DFT results

formula  case  method  remark  core-level C 1s binding-energy shift (relative to C bonded to 2 H and 2 C in gaseous BuSH, the higher in binding energy of 2 such, after adding the adsorbate-free surface's work function) [eV]
bare (010) surface of NiSi (space group Pnma, b < a and b < c)  C atom (in C4H9S; bonded to 2 H and 2 C; one of 2 alike) of reacted BuSH (split into C4H9S (on Si) and H (on Si)), adsorbed at an areal density of 0.89/nm²  PBEsol ΔSCF on r2SCAN+rVV10 geometries  not checked against measurements; the thin slab distorts; the surface is metastable, as it has a lower form; other products may be lower; the hole is probably overscreened in this small cell  -1.01